We ran rev-vdW-DF2 on the Si2H6* + F* → SiH3SiH2* + HF* reaction on the tetragonal polymorph of MoSi2, (110) surface, Mo/Si-terminated (remark: this method missed its lab check; an adsorbate has partly split) and found that its activation energy Ea (reference: reactants adsorbed separately) is 1.02 eV.
When *CH2CHCHO + *O → *CH2CHCO + *OH on Ni(111) is calculated with rev-vdW-DF2 (remark: this method missed its lab check), the activation energy Ea (reference: reactants adsorbed separately) is 1.37 eV.
When *WO(OH)Cl2 + *H → *WOCl2 + *H2O on W(110) is calculated with optB88-vdW//rev-vdW-DF2 (remark: the same calculation in rev-vdW-DF2 missed its lab check; the path's real top is probably higher; only an estimate, as no saddle converged; further bonds break past the saddle), the activation energy Ea (reference: reactants adsorbed separately) is 1.25 eV.
We ran r²SCAN+rVV10//rev-vdW-DF2 on the *Ta(CH3O)(NH2) + *H → *Ta(NH2) + *CH3OH step over N-terminated ε-phase TaN(10-11) (remark: the same calculation in rev-vdW-DF2 missed its lab check; the saddle is only one stage's, and another may be higher; DFT didn't follow the whole path) and found that its activation energy Ea (reference: reactants adsorbed separately) is 3.17 eV.
When the reaction Cu(P(CH3)3)(Cp)* + H* → Cu(P(CH3)3)* + CpH* on Al-terminated θ-CuAl2(001) precovered with 16.4 H per nm² (1.83 nm² cell) is calculated with optB88-vdW//rev-vdW-DF2 (remark: the same calculation in rev-vdW-DF2 missed its lab check on clean surfaces' barriers; the surface itself rearranges; the layer rearranges into a higher form than its reference, and a lower one may exist; the barrier may be too high, as the path starts above the reactants' lowest state; may include a further rebuilding of the surface; DFT didn't follow the whole path), the activation energy Ea (reference: reactants adsorbed separately) is 0.82 eV.
We ran r²SCAN+rVV10//rev-vdW-DF2 on the reaction H2O* + I* → HI* + OH* on Ni/Si-terminated NiSi(010) (axes b < a < c) (remark: the same calculation in rev-vdW-DF2 missed its lab check) and found that its activation energy Ea (reference: reactants adsorbed separately) is 1.03 eV.
When *C2H2 + *O → *CHC + *OH on Rh(100) is calculated with rev-vdW-DF2 (remark: this method missed its lab check), the activation energy Ea (reference: reactants adsorbed separately) is 1.27 eV.
We ran rev-vdW-DF2 on the reaction RuCl2(CO)3* + H* → RuCl(CO)3* + HCl* on Al-terminated RuAl(100) precovered with 13.0 H per nm² (surface cell area 1.07 nm²) (remark: this method missed its lab check on clean surfaces' barriers; the layer rearranges into a higher form than its reference, and a lower one may exist; it may split as it lands; only an estimate, as no saddle converged) and found that its activation energy Ea (reference: reactants adsorbed separately) is 2.35 eV.
We ran optB88-vdW//rev-vdW-DF2 on the reaction Mo((CH3)3CN)2Cl2* + O* → Mo(CH3C(CH2)(CH3)N)((CH3)3CN)Cl2* + OH* on Mo(110) precovered with 9.1 O per nm² (surface cell area 1.75 nm²) (remark: the same calculation in rev-vdW-DF2 missed its lab check on clean surfaces' barriers; an adsorbed state may be short-lived; it may split as it lands) and found that its activation energy Ea (reference: reactants adsorbed separately) is 1.81 eV.
When the reaction MoO2Cl2* + SiCl3* → MoO2Cl* + SiCl4* on Si-terminated Mo5Si3(110) is calculated with r²SCAN+rVV10//rev-vdW-DF2 (remark: the same calculation in rev-vdW-DF2 missed its lab check), the activation energy Ea (reference: reactants adsorbed separately) is 1.10 eV.
We ran r²SCAN+rVV10//rev-vdW-DF2 on the reaction H2O* + O* → 2 OH* on Si-terminated TaSi2(10-12) precovered with 11.8 O per nm² (surface cell area 1.53 nm²) (remark: the same calculation in rev-vdW-DF2 missed its lab check on clean surfaces' barriers; the surface itself rearranges; the layer rearranges into a lower form than its reference; the layer has a lower arrangement that the search missed; the barrier may be too low, as DFT didn't follow the whole path) and found that its activation energy Ea (reference: reactants adsorbed separately) is 0.60 eV and its activation barrier for the back reaction starting from separately adsorbed products is 2.18 eV.
We ran rev-vdW-DF2 on the reaction Hf(NH2)Br* + H* → Hf(NH2)* + HBr* on Hf/N-terminated HfN(100) (remark: this method missed its lab check; freeing the products takes more than this barrier; the path's real top is probably higher; probably too high; only an estimate, as no saddle converged; a reactant or product has no intact minimum) and found that its activation energy Ea (reference: reactants adsorbed separately) is 3.45 eV.
We ran r²SCAN+rVV10//rev-vdW-DF2 on the reaction Pt(C2H5)F5* + H* → PtF5* + C2H6* on Pt(111) (remark: the same calculation in rev-vdW-DF2 missed its lab check; only an estimate, as no saddle converged) and found that its activation energy Ea (reference: reactants adsorbed separately) is 1.96 eV.
When the reaction Ir(EtCp)(chd)* + O* → Ir(cyclo[C(CHCH3)CHCHCHCH])(chd)* + OH* on Ir(211) precovered with 7.7 O per nm² (1.82 nm² cell, chd: 1,3-cyclohexadiene) is calculated with optB88-vdW//rev-vdW-DF2 (remark: the same calculation in rev-vdW-DF2 missed its lab check on clean surfaces' barriers; an adsorbate's ring lies on the surface, and has nearly left its metal), the activation energy Ea (reference: reactants adsorbed separately) is 1.46 eV.
When the reaction Ni(iPr-amd)2* + H* → Ni(iPr-amd)* + HiPr-amd* on Al-terminated NiAl(100) (HiPr-amd: N,N'-diisopropylacetamidine, iPr-amd: N,N'-diisopropylacetamidinate) is calculated with rev-vdW-DF2 (remark: this method missed its lab check; an adsorbed state has a lower form, perhaps behind a barrier; the path may rise further; a lower minimum lies just before the saddle; only an estimate, as no saddle converged; the top lies below the separated reactants or products), the activation energy Ea (reference: reactants adsorbed separately) is -0.33 eV.
We ran r²SCAN+rVV10//rev-vdW-DF2 on the reaction TiCp(NH)Cl3* + H* → TiCp(NH)Cl2* + HCl* on N/Ti-terminated TiN(100) (remark: the same calculation in rev-vdW-DF2 missed its lab check; a reactant or product has no intact minimum) and found that its activation energy Ea (reference: reactants adsorbed separately) is 2.03 eV.